First-principles data

According to RS-DDH+SOC, Ag2ZrTeO6 (R3) has a calculated energy band gap of 3.13 eV.
At the PET-MAD-S 1.6 (machine-learned potential) level, Au1 Cu1 Sr2 (Amm2) shows a bulk modulus of 36 GPa.
According to rev-vdW-DF2, ordered Rb0.5Cs0.5AgAuP (C2) has a conduction-band effective mass of 0.26 mₑ.
According to DFT-HSE06, H1 Mg2 P1 (R-3m) (remark: without LO-TO splitting) has an ω_max(Γ) of 732 cm-1.